Simulation summary

HSEsol predicts that F substituting for O (14-fold site) in Ba3GaO5 in I4/mcm (1 in 20) has a density of states within about 0.4 eV of the Fermi level of 0.729 states/eV per atom.
r2SCAN meta-GGA gives substitutional Ni on the Zn site (3-fold site) in Sr$_2$PdZn$_5$ in P2$_1$/m, no. 11 (1 in 20) a density of states within about 0.4 eV of the Fermi level of 0.463 states/eV per atom.
OFR2 predicts that a neutral N interstitial in Mg3Ir2PtIn3 in P-62m (27-atom cell) has a density of states within about 0.4 eV of the Fermi level of 0.420 states/eV per atom.
DFT (PBEsol) gives a neutral Co-on-Sc antisite in ScCoP in P31m, no. 157 (27-atom cell) a density of states within about 0.4 eV of the Fermi level of 0.673 states/eV per atom, a spin polarisation near the Fermi level of -1.62 %, a net spin moment of the cell of 1.506 μB and a largest spin moment on one atom of 0.735 μB.
GFN1-xTB (tight binding) gives substitutional Se on the O site (site 1 of 3) in γ-Ti$_3$O$_5$ (1 in 20) (remark: doubtful: the average over energy may be far from the value at the Fermi level itself, and can even change the other way) a density of states within about 0.4 eV of the Fermi level of 1.393 states/eV per atom.
HSE03 gives HfCoAl in P31m a density of states within about 0.4 eV of the Fermi level of 0.546 states/eV per atom.
DFT (PBEsol) gives substitutional Cd on the Mg site (12-fold site) in Mg$_2$ScCu in C2/m, no. 12 (1 in 16) a density of states within about 0.4 eV of the Fermi level of 0.674 states/eV per atom.
DFT-LDA gives Ge substituting for Ga in NiGaF6 in R-3 (1 in 4) a density of states within about 0.4 eV of the Fermi level of 0.417 states/eV per atom, a spin polarisation near the Fermi level of -8.52 %, a net spin moment of the cell of 5.714 μB and a largest spin moment on one atom of 1.781 μB.